SbAsNb2O8 in No. 6 was studied in MACE-MPA-0+D3(BJ) (machine-learned potential) (remark: doubtful: the cell and its end members may not have kept one structure), where its mixing energy relative to AsNbO4 and SbNbO4 in the Pmn21 structure equals -2.791 meV atom⁻¹.
Within PBE+D3(BJ), Ga(010) in No. 64 (thickness t = 3.9 Å) is found to have an E_vac − EF of 4.04 eV. As measured, Ga (A11, Cmce) has a work function of 4.16 eV (photoelectric).
ordered SnS0.5Se1.5 in No. 6 was studied in PBE+D3(BJ), where its volume equals 24.8 Å3/atom.
InGaNAs in No. 156 was studied in DFT (PBE), where its frequency of the lowest Γ-point optical mode (negative values denote imaginary frequencies) equals 48.51 cm^-1.